Calculated properties

| compound | space group | case | method | remark | result |
|---|---|---|---|---|---|
| orthorhombic ordered Zr0.5Ti0.5Pb | Pmma | +3% axial strain in the [100] direction | PET-OMat-S (machine-learned potential) | - | atomic volume 23.1 Å³/atom |
| tetragonal ScInAlN3 (scandium indium aluminum nitride) | I4mm | - | GGA-PBEsol | doubtful | average electron effective mass 0.29 m0 |